When AuSe2 (space group No. 11) is calculated with r2SCAN, the states at the Fermi level per eV per atom of its element (Au 5d) is 0.025 and the states at the Fermi level per eV per atom of its element (Se 4p) is 0.044. When hexagonal Laves phase zirconium dialuminide is calculated with r2SCAN, the states at the Fermi level per eV per atom of its element (Zr 4d) is 0.74 and the states at the Fermi level per eV per atom of its element (Al 3p) is 0.048. When NiSnZr4 (space group No. 124) is calculated with r2SCAN, the states at the Fermi level per eV per atom of its element (Zr 4d) is 0.99, the states at the Fermi level per eV per atom of its element (Ni 3d) is 0.52, the states at the Fermi level per eV per atom of its element (Sn 5s) is 0.030 and the states at the Fermi level per eV per atom of its element (Sn 5p) is 0.16. When AuSc4Zn3 (space group No. 123) is calculated with r2SCAN, the states at the Fermi level per eV per atom of its element (Sc 3d) is 0.80, the states at the Fermi level per eV per atom of its element (Au 5d) is 0.084 and the states at the Fermi level per eV per atom of its element (Zn 3d) is 0.012. When L21 AlMnPd2 is calculated with r2SCAN, the states at the Fermi level per eV per atom of its element (Pd 4d) is 0.24, the states at the Fermi level per eV per atom of its element (Mn 3d) is 0.31 and the states at the Fermi level per eV per atom of its element (Al 3p) is 0.50. We ran r2SCAN on InRu4Ti5 (space group No. 123) and found that its states at the Fermi level per eV per atom of its element (Ti 3d) is 0.39, its states at the Fermi level per eV per atom of its element (Ru 4d) is 0.086, its states at the Fermi level per eV per atom of its element (In 5s) is 0.001 and its states at the Fermi level per eV per atom of its element (In 5p) is 0.069. We ran r2SCAN on Ca4Pd4Si3 (space group No. 15) and found that its states at the Fermi level per eV per atom of its element (Ca 3d) is 0.25, its states at the Fermi level per eV per atom of its element (Pd 4d) is 0.19 and its states at the Fermi level per eV per atom of its element (Si 3p) is 0.50. When Mo7V5 (space group No. 12) is calculated with r2SCAN, the states at the Fermi level per eV per atom of its element (V 3d) is 0.62 and the states at the Fermi level per eV per atom of its element (Mo 4d) is 0.35. We ran r2SCAN on CuS10Zr5 (space group No. 1) and found that its states at the Fermi level per eV per atom of its element (Cu 3d) is 0.14, its states at the Fermi level per eV per atom of its element (Zr 4d) is 0.85 and its states at the Fermi level per eV per atom of its element (S 3p) is 0.11. When Sr2ZnIn (space group P4/mmm) is calculated with r2SCAN, the states at the Fermi level per eV per atom of its element (Sr 4d) is 0.33, the states at the Fermi level per eV per atom of its element (Zn 3d) is 0.003, the states at the Fermi level per eV per atom of its element (In 5s) is 0.027 and the states at the Fermi level per eV per atom of its element (In 5p) is 0.55. We ran r2SCAN on Mg2Pd8Si (space group Immm) and found that its states at the Fermi level per eV per atom of its element (Pd 4d) is 0.21 and its states at the Fermi level per eV per atom of its element (Si 3p) is 0.38. When CuMnTiS4 (space group Imma) is calculated with r2SCAN, the states at the Fermi level per eV per atom of its element (Cu 3d) is 0.13, the states at the Fermi level per eV per atom of its element (Mn 3d) is 0.35, the states at the Fermi level per eV per atom of its element (Ti 3d) is 0.52 and the states at the Fermi level per eV per atom of its element (S 3p) is 0.19. When PtSc8Zn2 (space group No. 12) is calculated with r2SCAN, the states at the Fermi level per eV per atom of its element (Sc 3d) is 0.94, the states at the Fermi level per eV per atom of its element (Pt 5d) is 0.29 and the states at the Fermi level per eV per atom of its element (Zn 3d) is 0.024. We ran r²SCAN+U on BaLa3Mn4O12 (space group No. 25) and found that its states at the Fermi level per eV per atom of its element (Ba 5d) is 0.002, its states at the Fermi level per eV per atom of its element (La 5d) is 0.005, its states at the Fermi level per eV per atom of its element (La 4f) is 0.002, its states at the Fermi level per eV per atom of its element (Mn 3d) is 0.22 and its states at the Fermi level per eV per atom of its element (O 2p) is 0.058. When Pd12AlSb3 (space group P4/mmm) is calculated with r2SCAN, the states at the Fermi level per eV per atom of its element (Pd 4d) is 0.34, the states at the Fermi level per eV per atom of its element (Al 3p) is 0.16, the states at the Fermi level per eV per atom of its element (Sb 5s) is 0.046 and the states at the Fermi level per eV per atom of its element (Sb 5p) is 0.68. We ran r2SCAN on AsCoTe (space group No. 14) and found that its states at the Fermi level per eV per atom of its element (Co 3d) is 0.20, its states at the Fermi level per eV per atom of its element (As 4s) is 0.019, its states at the Fermi level per eV per atom of its element (As 4p) is 0.057, its states at the Fermi level per eV per atom of its element (Te 5s) is 0.014 and its states at the Fermi level per eV per atom of its element (Te 5p) is 0.066. We ran r2SCAN on Ti8ON4 (space group P-4m2) and found that its states at the Fermi level per eV per atom of its element (Ti 3d) is 0.87, its states at the Fermi level per eV per atom of its element (O 2p) is 0.068 and its states at the Fermi level per eV per atom of its element (N 2p) is 0.090. We ran r2SCAN on B2Ni2Tb (space group No. 15) and found that its states at the Fermi level per eV per atom of its element (Tb 5d) is 0.55, its states at the Fermi level per eV per atom of its element (Ni 3d) is 0.44 and its states at the Fermi level per eV per atom of its element (B 2p) is 0.29. When Au4Sc5Zn (space group No. 123) is calculated with r2SCAN, the states at the Fermi level per eV per atom of its element (Sc 3d) is 0.79, the states at the Fermi level per eV per atom of its element (Au 5d) is 0.090 and the states at the Fermi level per eV per atom of its element (Zn 3d) is 0.013. We ran r2SCAN on Pd3Sb2Sr2 (space group No. 12) and found that its states at the Fermi level per eV per atom of its element (Sr 4d) is 0.43, its states at the Fermi level per eV per atom of its element (Pd 4d) is 0.20, its states at the Fermi level per eV per atom of its element (Sb 5s) is 0.040 and its states at the Fermi level per eV per atom of its element (Sb 5p) is 0.36. We ran r2SCAN on CuLa2Zn7 (space group No. 115) and found that its states at the Fermi level per eV per atom of its element (La 5d) is 1.46, its states at the Fermi level per eV per atom of its element (La 4f) is 0.11, its states at the Fermi level per eV per atom of its element (Cu 3d) is 0.088 and its states at the Fermi level per eV per atom of its element (Zn 3d) is 0.010. When C15 Ir2Th is calculated with r2SCAN, the states at the Fermi level per eV per atom of its element (Th 6d) is 0.83, the states at the Fermi level per eV per atom of its element (Th 5f) is 0.48 and the states at the Fermi level per eV per atom of its element (Ir 5d) is 0.72. When NaAuTe (space group P63/mmc) is calculated with r²SCAN+rVV10, the states at the Fermi level per eV per atom of its element (Au 5d) is 0.022, the states at the Fermi level per eV per atom of its element (Te 5s) is 0.00 and the states at the Fermi level per eV per atom of its element (Te 5p) is 0.057. When InLa2Zn5 (space group No. 63) is calculated with r2SCAN, the states at the Fermi level per eV per atom of its element (La 5d) is 0.90, the states at the Fermi level per eV per atom of its element (La 4f) is 0.11, the states at the Fermi level per eV per atom of its element (Zn 3d) is 0.008, the states at the Fermi level per eV per atom of its element (In 5s) is 0.020 and the states at the Fermi level per eV per atom of its element (In 5p) is 0.65.